Task: estimate the optB88-vdW//r²SCAN+rVV10 result for the reaction O-H* + AlHMe2 → O-AlMe2* + H2 (AlHMe2 = hydridodimethylaluminium) at a full inhibitor layer of (dimethylamino)trimethylsilane (bound by SiMe3(NMe2) + H* → SiC3H9* + C2H7N; 0.7 per nm²) on methylated a-SiO₂ (SiOCH model) with 2.8 Si-CH₃ and 1.4 OH per nm² (1.45 nm² surface unit cell) (remark: not checked against measurements; one patch of a glass that a learned potential made; the slab may have a lower form).
Answer: apparent activation energy relative to the separated reactants 0.32 eV, barrier height measured from the adsorbed state 1.24 eV, ETS(inhibited) − ETS(uninhibited), each at its best site 1.10 eV, reaction energy with the products still adsorbed, referenced to the separated reactants -1.28 eV and reaction energy from the separated reactants to the separated products -1.12 eV

Q: What does r²SCAN+rVV10 give for the reaction HfCl4 → HfCl3* + Cl* at a full inhibitor layer of aniline (bound by aniline → aniline*; 3.3 per nm²), less one molecule per cell, on amorphous HfO₂ with 6.7 × 10¹⁴ F atoms/cm² (1.19 nm² surface unit cell) (remark: not checked against measurements; a lower path may exist; one patch of a glass that a learned potential made; the slab has a lower form; the top may be a constrained point on the way into the layer; the top of the way in, as none of the reaction's own was located)?
A: The apparent activation energy relative to the separated reactants is -0.72 eV and the ETS(inhibited) − ETS(uninhibited), each at its best site is 0.71 eV.

Task: estimate the rev-vdW-DF2//r²SCAN+rVV10 result for the reaction CoCp(CO)2 → Co(CO)2* + C5H5* (CoCp(CO)2 = dicarbonyl(cyclopentadienyl)cobalt) at a full inhibitor layer of aniline (bound by aniline → C6H6N* + ½ H2; 5.4 per nm²) on bare Cu(111) surface (1.48 nm² surface unit cell) (remark: not checked against measurements; a surface atom is drawn up, over an unknown barrier; from a constrained structure, not a true saddle; its electronic state is in doubt).
Answer: apparent activation energy relative to the separated reactants 2.70 eV, barrier height measured from the adsorbed state 3.06 eV and ETS(inhibited) − ETS(uninhibited), each at its best site 2.99 eV

Task: estimate the rev-vdW-DF2//r²SCAN+rVV10 result for the reaction Hf(NMe2)4 → C8H23HfN4* + H* (by C-H scission; Hf(NMe2)4 = tetrakis(dimethylamido)hafnium) at a full inhibitor layer of benzenethiol (bound by PhSH → C6H5S* + ½ H2; 2.0 per nm²), less one molecule per cell, on bare W(110) (1.48 nm² cell) (remark: not checked against measurements).
Answer: apparent activation energy relative to the separated reactants -1.44 eV, barrier height measured from the adsorbed state 0.41 eV, ETS(inhibited) − ETS(uninhibited), each at its best site 1.60 eV and reaction energy with the products still adsorbed, referenced to the separated reactants -2.10 eV

Q: What does optB88-vdW//r²SCAN+rVV10 give for the reaction Ru(tmm)(CO)3 → Ru(tmm)(CO)2* + CO* (Ru(tmm)(CO)3 = tricarbonyl(trimethylenemethane)ruthenium) at a full inhibitor layer of phenol (bound by phenol → C6H5O* + ½ H2; 2.5 per nm²) on bare Ru(0001) surface (1.57 nm² surface unit cell) (remark: not checked against measurements; the inhibitors move aside, over an unknown barrier; the top may be a constrained point on the way into the layer)?
A: The apparent activation energy relative to the separated reactants is 0.57 eV and the ETS(inhibited) − ETS(uninhibited), each at its best site is 3.72 eV.

Task: estimate the rev-vdW-DF2//r²SCAN+rVV10 result for the reaction O-H* + MoO2Cl2 → O-MoO2Cl* + HCl at a full inhibitor layer of butanethiol (bound by BuSH + OH* → C4H9S* + H2O; 5.7 per nm²), less one molecule per cell, on native cobalt oxide, modelled as wurtzite CoO(0001) with 5.7 bridging OH/nm² (1.40 nm² surface unit cell) (remark: not checked against measurements; from a constrained structure, not a true saddle; its electronic state is in doubt; the top may be a constrained point on the way into the layer; this method nearly closes the oxide's gap).
Answer: apparent activation energy relative to the separated reactants -0.27 eV and ETS(inhibited) − ETS(uninhibited), each at its best site 1.00 eV

Task: estimate the r²SCAN+rVV10 result for the reaction MoO2Cl2 → MoO2Cl* + Cl* at a full inhibitor layer of hexafluoroacetylacetone (enol) (bound by Hhfac → C5HO2F6* + ½ H2; 2.8 per nm²) on TiN(100) (clean surface) (1.78 nm² surface unit cell) (remark: not checked against measurements; its electronic state is in doubt; the top may be a constrained point on the way into the layer).
Answer: apparent activation energy relative to the separated reactants 0.63 eV and ETS(inhibited) − ETS(uninhibited), each at its best site 4.58 eV

Task: estimate the rev-vdW-DF2//r²SCAN+rVV10 result for the reaction Mo(NMe2)4 → C8H23MoN4* + H* (by C-H scission; Mo(NMe2)4 = tetrakis(dimethylamido)molybdenum) on native-oxide model for ruthenium consisting of a disordered RuO₂ layer on Ru(0001) with 3.8 OH per square nanometre (1.57 nm² surface unit cell) (remark: r2SCAN+rVV10 missed its lab check on barriers; its electronic state is in doubt; one patch of a glass that a learned potential made).
Answer: apparent activation energy relative to the separated reactants -2.22 eV

Task: estimate the r²SCAN+rVV10 result for the reaction MoO2Cl2 → MoO2Cl2* (between the inhibitors) at a full inhibitor layer of CF3C2H4SH (bound by CF3C2H4SH → C3H4SF3* + ½ H2; 5.9 per nm²), less one molecule per cell, on bare Mo(110) surface (1.54 nm² surface unit cell) (remark: not checked against measurements; the reference layer relaxed to a lower form; the top may be a constrained point on the way into the layer).
Answer: apparent activation energy relative to the separated reactants 0.07 eV and barrier height measured from the adsorbed state 0.53 eV

Task: estimate the HSE06-D3(BJ)//r²SCAN+rVV10 result for the reaction O-H* + Hf(NMe2)4 → O-Hf(NMe2)3* + HNMe2 (Hf(NMe2)4 = tetrakis(dimethylamido)hafnium) at a full inhibitor layer of bis(dimethylamino)dimethylsilane (bound by SiMe2(NMe2)2 + H* → SiC4H12N* + C2H7N; 2.0 per nm²), less one molecule per cell, on native oxide of molybdenum, modeled as amorphous MoO₃ with 4.1 OH per nm² (1.46 nm² surface unit cell) (remark: not checked against measurements; from a constrained structure, not a true saddle; its electronic state is in doubt; one patch of a glass that a learned potential made).
Answer: apparent activation energy relative to the separated reactants -1.53 eV and barrier height measured from the adsorbed state 0.43 eV